Simulation summary

[HISS] Ga1 In1 O4 Zn1 in P2/m, vacancy–silicon complex (V(In)–Si(Ga)), ordered-cation cell, In site, coordination number 6 (O), d_avg = 2.19 Å, M = 2 μB (q = +2), M = 1 μB (q = +1) (remark: the same atoms are lower as another defect; such values missed their lab check): emission width at 0 K (electron capture at charge +2) = 0.53 eV
[DD-r2SCAN] quartz (SiO₂) in P3₂21, copper–carbon complex (Cuᵢ–C(O)), spin state with total moment 1 μB for defect charge -2 and 0 μB for defect charge -3, metastable form of the defect at charge -2 (remark: one charge is never the lowest (negative U); an unsure charge correction; such values missed their lab check): emission width at 0 K (electron capture at charge -2) = 0.69 eV, emission width at 0 K (hole capture at charge -3) = 0.69 eV
[HISS] 3C-SiC, substitutional cobalt on the silicon site (Co(Si)), total spin moment of 0 μB in the +1 charge state and 1 μB in the 0 charge state (remark: such values missed their lab check): emission width at 0 K (electron capture at charge +1) = 0.37 eV, emission width at 0 K (hole capture at charge 0) = 0.35 eV
[DD-r2SCAN] sapphire (Al₂O₃), substitutional manganese on the aluminum site (Mn(Al)), total spin moment of 4 μB in the 0 charge state and 5 μB in the -1 charge state (remark: such values missed their lab check): emission width at 0 K (electron capture at charge 0) = 0.82 eV, emission width at 0 K (hole capture at charge -1) = 0.76 eV
[HISS] ordered Hf₀.₅Zr₀.₅O₂ in Pc, hydrogen–fluorine complex (Hᵢ–F(O)), O site, 1 Hf + 2 Zr neighbours at a mean 2.11 Å, net moment 0 μB at charge 0 and 1 μB at charge -1 (remark: one charge is never the lowest (negative U); the host also self-traps holes; such values missed their lab check): emission width at 0 K (hole capture at charge -1) = 0.47 eV
[DFT-r2SCAN] zincblende ZnS, substitutional titanium on the zinc site (Ti(Zn)), total spin moment of 1 μB in the +1 charge state and 2 μB in the 0 charge state (remark: such values missed their lab check): emission width at 0 K (electron capture at charge +1) = 0.24 eV, emission width at 0 K (hole capture at charge 0) = 0.24 eV
[DFT-r2SCAN] diamond (C), divacancy (V2) (V(C)–V(C)), total spin moment of 1 μB in the -1 charge state and 0 μB in the -2 charge state (remark: the spin is unsure; may be a broken-symmetry spin state; such values missed their lab check): emission width at 0 K (electron capture at charge -1) = 0.17 eV, emission width at 0 K (hole capture at charge -2) = 0.17 eV
[HISS] beta-Si3N4 in P63/m, Mg on Si's site next to interstitial H, net spin 1 μB at charge 0 and 0 μB at charge -1, in a metastable form at charge -1 (remark: such values missed their lab check): emission width at 0 K (electron capture at charge 0) = 0.71 eV
[DFT-HSE06] hexagonal BN, interstitial hydrogen (Hᵢ), total spin moment of 1 μB in the 0 charge state and 0 μB in the -1 charge state (remark: one charge is never the lowest (negative U); such values missed their lab check): emission width at 0 K (electron capture at charge 0) = 0.68 eV, emission width at 0 K (hole capture at charge -1) = 0.52 eV
[HISS] m-HfO₂, interstitial tungsten (Wᵢ), total spin moment of 0 μB in the +4 charge state and 1 μB in the +3 charge state (remark: the spin is unsure; a lower electronic state was found; an unsure charge correction; such values missed their lab check): emission width at 0 K (electron capture at charge +4) = 0.52 eV
[DFT-HSE06] monoclinic ZrO₂, substitutional manganese on the zirconium site (Mn(Zr)), total spin moment of 4 μB in the -1 charge state and 5 μB in the -2 charge state (remark: the host also self-traps holes; such values missed their lab check): emission width at 0 K (hole capture at charge -2) = 0.51 eV
[DD-r2SCAN] wurtzite AlN in P63mc, Hf on Al's site next to a vacancy of N, net spin 2 μB at charge 0 and 1 μB at charge -1 (remark: such values missed their lab check): emission width at 0 K (electron capture at charge 0) = 0.51 eV, emission width at 0 K (hole capture at charge -1) = 0.53 eV
[DD-r2SCAN] cubic GaAs, vacancy–beryllium complex (V(As)–Be(Ga)), spin state with total moment 0 μB for defect charge 0 and 1 μB for defect charge -1, metastable form of the defect at charge 0 (remark: one charge is never the lowest (negative U); such values missed their lab check): emission width at 0 K (hole capture at charge -1) = 0.13 eV
[HISS] zinc-blende GaP in F-43m, Pd on Ga's site, net spin 1 μB at charge -2 and 0 μB at charge -3 (remark: such values missed their lab check): emission width at 0 K (hole capture at charge -3) = 0.16 eV
[DD-r2SCAN] bixbyite In2O3 in Ia-3, Zn on In's site next to interstitial H, on the In site with 6 O neighbours at a mean 2.19 Å, net spin 1 μB at charge +1 and 0 μB at charge 0, in a metastable form at charge 0 (remark: such values missed their lab check): emission width at 0 K (electron capture at charge +1) = 0.49 eV
[HISS] cubic Y2O3 in Ia-3, Sb on Y's site, on the Y site with 6 O neighbours at a mean 2.28 Å, net spin 0 μB at charge +2 and 1 μB at charge +1 (remark: one charge is never the lowest (negative U); the host also self-traps holes; such values missed their lab check): emission width at 0 K (hole capture at charge +1) = 0.75 eV